Computed values

r2SCAN+rVV10 gives tetragonal SrAl₂Te₄ in I422, #97 (remark: without LO-TO splitting) a top zone-centre optical mode of 353 cm^-1.